Formula, System, Functional, Result
β-NiAs2(100) surface, 11.7 Å thin film, DFT (r2SCAN), DOS within ~0.2 eV of E_F 0.291 states/eV per atom
MoCoSi, "(110) film, approximately 8 Å thick, indexed in the ordered unit cell, with Ti on the outermost Co sites", DFT (PBE), DOS within ~0.2 eV of E_F 0.793 states/eV per atom; spin polarisation near the Fermi level -2.04 %; maximum atom-resolved spin moment 0.260 μ_B